Computed values

HSE06+D3 predicts that AgAuCl4 (C2/c) has a magnetization M of 0.0 Bohr magnetons per atom.